At the PBEsol (partly with r2SCAN force constants) + T-matrix and Boltzmann transport level, a substitutional gold impurity in silicon (q = +1, defect density 1×10²⁰ cm⁻³, RTA at 300 K, without phonon-carrier scattering) (remark: the same calculation in r2SCAN missed its lab check on dopants that give free carriers; rough, as its electronic state depends on the k-points; the force constants are rough; sensitive to a small gap between the defect's levels) shows a phonon frequency at 50% cumulative lattice thermal conductivity of 4.3 THz and a phonon MFP at 50% thermal conductivity accumulation of 25 nm.
According to PBEsol (partly with r2SCAN force constants) + T-matrix and Boltzmann transport, phosphorus incorporated on the gallium sublattice in alpha-gallium(III) oxide in R3̄c, no. 167 (BTE-RTA at 300 K, neutral defect density of 1e20 cm^-3) (remark: the same calculation in r2SCAN missed its lab check) has a phonon frequency at 50% cumulative lattice thermal conductivity of 2.4 THz and a phonon MFP at 50% thermal conductivity accumulation of 63 nm.
At the HSE06 (partly with r2SCAN force constants) + T-matrix and Boltzmann transport level, Ta on B's site in zinc-blende BP in F-43m (neutral, 2 unpaired electrons, 1e20 defects/cm³, 300 K, relaxation-time approximation) (remark: the same calculation in r2SCAN missed its lab check; leaves out scattering by the defect's spin or reorientation; from a small supercell, whose images affect the defect strongly) shows a phonon frequency at 50% cumulative lattice thermal conductivity of 5.8 THz and a phonon MFP at 50% thermal conductivity accumulation of 78 nm.
At the PBEsol (partly with r2SCAN force constants) + Boltzmann transport (3- and 4-phonon and isotope scattering) level, zinc-blende GeSi (ordered structure model, 300 K, RTA) (remark: the real, disordered material conducts heat much less well) shows a phonon frequency at 10% cumulative lattice thermal conductivity of 0.68 THz, a phonon frequency at 50% cumulative lattice thermal conductivity of 1.9 THz and a phonon frequency at 90% cumulative lattice thermal conductivity of 3.7 THz.